Computed values

## orthorhombic Pd$_3$Ag$_3$Sn$_2$ (space group Pmm2), -1.6% biaxial strain in the (100) plane
DFT (LDA) results
theoretical band gap E$_g$: 0.0 eV